r2SCAN run on lithium-doped ZnO with a dopant concentration of 10^15 cm⁻³, annealed at 850 °C after growth at 850 °C, an anion share of 0.9 and a hydrogen partial pressure of 10^0 bar (remark: hydrogen from H2 or its compound with the anion, whichever gives it the lower chemical potential) finished: Fermi level EF at T = 300 K = 0.294 eV, thermal ionisation energy of the acceptor = 0.234 eV